Calculated properties

compound; symmetry; system; functional; result
MgCo2BiO6; R3; -2% biaxial strain in the (0001) plane; PBEsol+DMFT; "largest lasting moment of a d shell in the paramagnet 0.469 μB; largest instantaneous moment of a d shell 1.357 μB; mass enhancement of the quasiparticles 1.413"
CsRbReO4; I-4; -; r2SCAN+rVV10; net magnetic moment 0.14 μB/atom
ordered Ir₂Te₁.₂₅S₁.₇₅; P1, No. 1; biaxially strained by +1.2% in the (001) plane; DFT-HSE06; "onset of strong absorption (10 per μm) 1.306 eV; reflectance at 589 nm 48.01 %; refractive index at 589 nm 4.891; extinction coefficient at 589 nm 1.710; refractive index at 193 nm 1.998; extinction coefficient at 193 nm 2.201"
AgLaNi₄; F-43m, No. 216; -; DFT-HSE06; "Poisson's ratio (Hill average) 0.324; longitudinal speed of sound in a polycrystal 4.633 km/s; transverse speed of sound in a polycrystal 2.364 km/s; elastic Debye temperature 320.9 K"